DFT results

half-Heusler TiPtGe (F-43m); DFT-LDA; volume: 17.0 Å³/atom